Simulation summary

When Ta on Sn's site in rutile SnO2 (P42/mnm) (charge +1, no free-carrier scattering, 1e20 defects/cm³, averaged over directions) is calculated with PBEsol (partly with r2SCAN force constants) + T-matrix and Boltzmann transport (remark: the same calculation in r2SCAN missed its lab check on dopants that give free carriers; the defect's scattering is probably a little low), the lattice thermal conductivity at 200 K is 46.0 W/(m K), the lattice thermal conductivity at 400 K is 22.7 W/(m K) and the lattice thermal conductivity at 600 K is 15.0 W/(m K).
We ran HSE06 (partly with r2SCAN force constants) + T-matrix and Boltzmann transport on Pt on C's site in C (Fd-3m) (charge +2, no free-carrier scattering, 1e20 defects/cm³) (remark: the same calculation in r2SCAN missed its lab check on dopants that give free carriers; from a small supercell, whose images affect the defect strongly) and found that its lattice thermal conductivity at 200 K is 548 W/(m K), its lattice thermal conductivity at 400 K is 505 W/(m K) and its lattice thermal conductivity at 600 K is 458 W/(m K).
When Sb_Al in B3 AlP (q = +2, n_def = 1 × 10²⁰ cm⁻³, no scattering by free carriers) is calculated with r2SCAN + T-matrix and Boltzmann transport (remark: this method missed its lab check on dopants that give free carriers; the defect's scattering is probably a little low), the lattice thermal conductivity at 200 K is 57.8 W/(m K), the lattice thermal conductivity at 400 K is 34.5 W/(m K) and the lattice thermal conductivity at 600 K is 25.1 W/(m K).
We ran HSE06 (partly with r2SCAN force constants) + T-matrix and Boltzmann transport on B_Hf in monoclinic HfO2 (orientationally averaged, 1×10²⁰ cm⁻³ defects in the -1 charge state, B displaced on relaxation into an interstitial–vacancy-like pair, without phonon–carrier scattering) (remark: the same calculation in r2SCAN missed its lab check on dopants that give free carriers; the defect's scattering is probably a little low; the host's anharmonic force constants fit less well than usual) and found that its lattice thermal conductivity at 200 K is 13.9 W/(m K), its lattice thermal conductivity at 400 K is 7.75 W/(m K) and its lattice thermal conductivity at 600 K is 5.57 W/(m K).
When Ga_Ge in Ge (q = -1, n_def = 1 × 10²⁰ cm⁻³, no scattering by free carriers) is calculated with r2SCAN + T-matrix and Boltzmann transport (remark: this method missed its lab check on dopants that give free carriers), the lattice thermal conductivity at 200 K is 87.6 W/(m K), the lattice thermal conductivity at 400 K is 42.1 W/(m K) and the lattice thermal conductivity at 600 K is 27.2 W/(m K).
When Nb on Si's site in 3C-SiC (F-43m) (charge +1, no free-carrier scattering, 1e20 defects/cm³) is calculated with PBEsol (partly with r2SCAN force constants) + T-matrix and Boltzmann transport (remark: the same calculation in r2SCAN missed its lab check on dopants that give free carriers; the defect's scattering is probably a little low; may not be converged in the phonon mesh; from a small supercell, whose images affect the defect strongly), the lattice thermal conductivity at 200 K is 265 W/(m K), the lattice thermal conductivity at 400 K is 152 W/(m K) and the lattice thermal conductivity at 600 K is 109 W/(m K).
When H on O's site in MgO (Fm-3m) (charge +1, no free-carrier scattering, 1e20 defects/cm³) is calculated with HSE06 (partly with r2SCAN force constants) + T-matrix and Boltzmann transport (remark: the same calculation in r2SCAN missed its lab check on dopants that give free carriers; the defect's scattering is probably a little low), the lattice thermal conductivity at 200 K is 77.9 W/(m K), the lattice thermal conductivity at 400 K is 36.4 W/(m K) and the lattice thermal conductivity at 600 K is 23.1 W/(m K).
When O_N in InN (charge state +1, free-carrier scattering neglected, defect concentration 1 × 10²⁰ cm⁻³, directionally averaged) is calculated with PBEsol (partly with r2SCAN force constants) + T-matrix and Boltzmann transport (remark: the same calculation in r2SCAN missed its lab check on dopants that give free carriers; the defect's scattering is probably a little low; the host's gap nearly or wholly closes in this functional), the lattice thermal conductivity at 200 K is 149 W/(m K), the lattice thermal conductivity at 400 K is 67.0 W/(m K) and the lattice thermal conductivity at 600 K is 41.7 W/(m K).
We ran PBEsol (partly with r2SCAN force constants) + T-matrix and Boltzmann transport on Ni_Ga in GaAs (defect conc. 1E20/cm3, q = -1, 2 unpaired e⁻, excl. free-carrier scattering) (remark: the same calculation in r2SCAN missed its lab check on dopants that give free carriers; the defect's scattering is probably a little low; leaves out scattering by the defect's spin or reorientation; from a small supercell, whose images affect the defect strongly; sensitive to a small gap between the defect's levels) and found that its lattice thermal conductivity at 200 K is 24.1 W/(m K), its lattice thermal conductivity at 400 K is 13.9 W/(m K) and its lattice thermal conductivity at 600 K is 9.79 W/(m K).
We ran r2SCAN + T-matrix and Boltzmann transport on Hf on B's site in cubic BAs (F-43m) (charge +1, Hf relaxed off the site, no free-carrier scattering, 1e20 defects/cm³) (remark: this method missed its lab check on dopants that give free carriers) and found that its lattice thermal conductivity at 200 K is 106 W/(m K), its lattice thermal conductivity at 400 K is 71.2 W/(m K) and its lattice thermal conductivity at 600 K is 58.9 W/(m K).
When F_i in wurtzite BeO (charge state -1, free-carrier scattering neglected, defect concentration 1 × 10²⁰ cm⁻³, directionally averaged) is calculated with HSE06 (partly with r2SCAN force constants) + T-matrix and Boltzmann transport (remark: the same calculation in r2SCAN missed its lab check on dopants that give free carriers; the defect's scattering is probably a little low), the lattice thermal conductivity at 200 K is 220 W/(m K), the lattice thermal conductivity at 400 K is 122 W/(m K) and the lattice thermal conductivity at 600 K is 90.7 W/(m K).
When Si_Sb in AlSb (q = -1, n_def = 1 × 10²⁰ cm⁻³, no scattering by free carriers) is calculated with PBEsol (partly with r2SCAN force constants) + T-matrix and Boltzmann transport (remark: the same calculation in r2SCAN missed its lab check on dopants that give free carriers; the defect's scattering is probably a little low), the lattice thermal conductivity at 200 K is 38.7 W/(m K), the lattice thermal conductivity at 400 K is 20.2 W/(m K) and the lattice thermal conductivity at 600 K is 13.3 W/(m K).
When zinc-blende BP (F-43m) is calculated with HSE06 (partly with r2SCAN force constants) + Boltzmann transport (3- and 4-phonon and isotope scattering) (remark: only informally compared with measurements), the lattice thermal conductivity at 200 K is 1050 W/(m K), the lattice thermal conductivity at 300 K is 536 W/(m K), the lattice thermal conductivity at 400 K is 354 W/(m K) and the lattice thermal conductivity at 600 K is 211 W/(m K). In experiments on BP (F-43m), the thermal conductivity is 490 W/(m K).
When Mo_i in Si (neutral point defects, number density 1·10²⁰ cm⁻³) is calculated with PBEsol (partly with r2SCAN force constants) + T-matrix and Boltzmann transport (remark: the same calculation in r2SCAN missed its lab check; from a small supercell, whose images affect the defect strongly), the lattice thermal conductivity at 200 K is 84.2 W/(m K), the lattice thermal conductivity at 400 K is 46.7 W/(m K) and the lattice thermal conductivity at 600 K is 33.3 W/(m K).
When Te_P in InP (q = +1, n_def = 1 × 10²⁰ cm⁻³, no scattering by free carriers) is calculated with PBEsol (partly with r2SCAN force constants) + T-matrix and Boltzmann transport (remark: the same calculation in r2SCAN missed its lab check on dopants that give free carriers; the defect's scattering is probably a little low), the lattice thermal conductivity at 200 K is 30.9 W/(m K), the lattice thermal conductivity at 400 K is 16.7 W/(m K) and the lattice thermal conductivity at 600 K is 11.2 W/(m K).
When N_O in rutile GeO2 (charge state -1, free-carrier scattering neglected, defect concentration 1 × 10²⁰ cm⁻³, directionally averaged) is calculated with HSE06 (partly with r2SCAN force constants) + T-matrix and Boltzmann transport (remark: the same calculation in r2SCAN missed its lab check on dopants that give free carriers; the defect's scattering is probably a little low), the lattice thermal conductivity at 200 K is 87.5 W/(m K), the lattice thermal conductivity at 400 K is 35.2 W/(m K) and the lattice thermal conductivity at 600 K is 22.2 W/(m K).
When O_i in GaP (q = -2, n_def = 1 × 10²⁰ cm⁻³, no scattering by free carriers) is calculated with HSE06 (partly with r2SCAN force constants) + T-matrix and Boltzmann transport (remark: the same calculation in r2SCAN missed its lab check on dopants that give free carriers; the defect's scattering is probably a little low), the lattice thermal conductivity at 200 K is 59.4 W/(m K), the lattice thermal conductivity at 400 K is 33.0 W/(m K) and the lattice thermal conductivity at 600 K is 23.8 W/(m K).
We ran r2SCAN + T-matrix and Boltzmann transport on Ca_Ge in zinc-blende GeSi (ordered supercell, defect charge -2, Ca displaced from the lattice site after relaxation, defect density 1e20 cm^-3, excluding scattering by free carriers) (remark: this method missed its lab check on dopants that give free carriers; the real, disordered material conducts heat much less well; rough, as an atom is too loosely held to be harmonic) and found that its lattice thermal conductivity at 200 K is 38.9 W/(m K), its lattice thermal conductivity at 400 K is 23.9 W/(m K) and its lattice thermal conductivity at 600 K is 18.7 W/(m K).
We ran r2SCAN + T-matrix and Boltzmann transport on P on O's site in beta-Ga2O3 (C2/m) (threefold (two tetrahedral Ga neighbors) O site, charge +1, P relaxed off the site, no free-carrier scattering, 1e20 defects/cm³, averaged over directions) (remark: this method missed its lab check on dopants that give free carriers; the defect's scattering is probably a little low) and found that its lattice thermal conductivity at 200 K is 22.7 W/(m K), its lattice thermal conductivity at 400 K is 11.3 W/(m K) and its lattice thermal conductivity at 600 K is 7.68 W/(m K).
When Sb_B in BN (F-43m) (charge state +1, 1 unpaired electron, free-carrier scattering neglected, defect concentration 1 × 10²⁰ cm⁻³) is calculated with r2SCAN + T-matrix and Boltzmann transport (remark: this method missed its lab check on dopants that give free carriers; the defect's scattering is probably a little low; leaves out scattering by the defect's spin or reorientation), the lattice thermal conductivity at 200 K is 331 W/(m K), the lattice thermal conductivity at 400 K is 246 W/(m K) and the lattice thermal conductivity at 600 K is 220 W/(m K).
When Fe_Ga in GaInZnO4 (R3m) (ordered structure, charge state +1, 4 unpaired electrons, phonon-carrier scattering neglected, defect concentration 1×10²⁰ cm⁻³, directionally averaged) is calculated with HSE06 (partly with r2SCAN force constants) + T-matrix and Boltzmann transport (remark: the same calculation in r2SCAN missed its lab check on dopants that give free carriers; the defect's scattering is probably a little low; leaves out scattering by the defect's spin or reorientation; the change in the bonds probably reaches beyond the atoms calculated; the real, disordered material conducts heat much less well), the lattice thermal conductivity at 200 K is 42.1 W/(m K), the lattice thermal conductivity at 400 K is 17.2 W/(m K) and the lattice thermal conductivity at 600 K is 10.8 W/(m K).
When Ti on Zn's site in wurtzite ZnO (P63mc) (charge +2, no free-carrier scattering, 1e20 defects/cm³, averaged over directions) is calculated with PBEsol (partly with r2SCAN force constants) + T-matrix and Boltzmann transport (remark: the same calculation in r2SCAN missed its lab check on dopants that give free carriers; the defect's scattering is probably a little low), the lattice thermal conductivity at 200 K is 55.6 W/(m K), the lattice thermal conductivity at 400 K is 26.2 W/(m K) and the lattice thermal conductivity at 600 K is 16.5 W/(m K).
We ran r2SCAN + T-matrix and Boltzmann transport on Li_Al in AlAs (q = -2, n_def = 1 × 10²⁰ cm⁻³, no scattering by free carriers) (remark: this method missed its lab check on dopants that give free carriers; the defect's scattering is probably a little low; the change in the bonds probably reaches beyond the atoms calculated) and found that its lattice thermal conductivity at 200 K is 54.7 W/(m K), its lattice thermal conductivity at 400 K is 31.7 W/(m K) and its lattice thermal conductivity at 600 K is 23.0 W/(m K).
We ran PBEsol (partly with r2SCAN force constants) + T-matrix and Boltzmann transport on In_Al in AlN (direction-averaged, at a neutral defect density of 1e20 cm^-3) (remark: the same calculation in r2SCAN missed its lab check) and found that its lattice thermal conductivity at 200 K is 172 W/(m K), its lattice thermal conductivity at 400 K is 102 W/(m K) and its lattice thermal conductivity at 600 K is 72.9 W/(m K).
When Gd on Ga's site in wurtzite GaN (P63mc) (neutral, 1e20 defects/cm³, averaged over directions) is calculated with PBEsol (partly with r2SCAN force constants) + T-matrix and Boltzmann transport (remark: the same calculation in r2SCAN missed its lab check; from a small supercell, whose images affect the defect strongly), the lattice thermal conductivity at 200 K is 125 W/(m K), the lattice thermal conductivity at 400 K is 75.8 W/(m K) and the lattice thermal conductivity at 600 K is 55.7 W/(m K).
We ran PBEsol (partly with r2SCAN force constants) + T-matrix and Boltzmann transport on P_Si in β-Si3N4 (orientationally averaged, 1×10²⁰ cm⁻³ defects in the -1 charge state, P displaced on relaxation into an interstitial–vacancy-like pair, without phonon–carrier scattering) (remark: the same calculation in r2SCAN missed its lab check on dopants that give free carriers; the defect's scattering is probably a little low; this method makes the pure crystal's conductivity far too high) and found that its lattice thermal conductivity at 200 K is 136 W/(m K), its lattice thermal conductivity at 400 K is 70.6 W/(m K) and its lattice thermal conductivity at 600 K is 48.5 W/(m K).